Task: estimate the LAK on r2SCAN geometries result for an H atom (neighbours Ga at 1.67 Å (which has 3 O), Ga at 1.89 Å (4 O); nearest O at 2.52 and 2.54 Å) at an O vacancy holding one H (charge +1; as H on metal; the missing O was bonded to 3 Ga; nearest metals Ga at 1.7 Å, Ga at 2.0 Å, Ga at 2.3 Å, Ga at 3.3 Å and In at 3.5 Å) in amorphous In-Ga-O with In:Ga = 1:1 (remark: such values missed their lab check, which had only other elements; a learned potential made the glass).
Answer: ²H quadrupole coupling C_Q (eQV_zz/h) 0.074 MHz and ηQ 0.08